DFT results

Within r²SCAN+rVV10, PbMgF6 (No. 148) is found to have an εs of 6.2.
Within r²SCAN, 1T-zirconium(IV) sulfide is found to have an εs of 29.8. In experiments on it, the static permittivity is 34.5 (in the basal plane, infrared reflectivity).
Within r²SCAN+rVV10, KB2PO6 (Pna21) is found to have an εs of 5.6.
Within r²SCAN, magnesium fluorosilicate (No. 148) is found to have an εs of 4.4.
Li6CaBr8 (Fm-3m) was studied in r²SCAN, where its εs equals 15.8.
Within r²SCAN+rVV10, Rb2TeI2Br4 (No. 87) is found to have an εs of 7.9.
DySc(BO3)2 (C2) was studied in r²SCAN, where its εs equals 14.5.
As2SO6 (No. 18) was studied in r²SCAN+D4, where its εs equals 9.4.
ThZnPN (No. 129) was studied in r²SCAN, where its εs equals 34.1.
Within r²SCAN, LiScMg2Sn2 (P-4m2) is found to have an εs of 19.2.
Within r²SCAN+rVV10, Ba3AsN (No. 176) is found to have an εs of 37.9.
Within r²SCAN, marcasite iron ditelluride is found to have an εs of 26.9.
TiGeO4 (No. 109) was studied in r²SCAN, where its εs equals 140.6.
Within r²SCAN, Zr3O4F4 (No. 174) is found to have an εs of 36.5.
Within GGA-PBEsol, CaMgZr2N4 (No. 166) is found to have an εs of 57.7.
ZnSc2O4 (Fd-3m) was studied in r²SCAN, where its εs equals 15.5.